## CH3CH(CH2)NC(CH3)NC(CH2)CH3 on Cu(111)
rev-vdW-DF2 results
shortest bond from adsorbate C to surface Cu: 2.02 Å
shortest bond from adsorbate N to surface Cu: 1.98 Å
longest C-C bond length within the adsorbate: 1.53 Å
longest C-N bond length within the adsorbate: 1.47 Å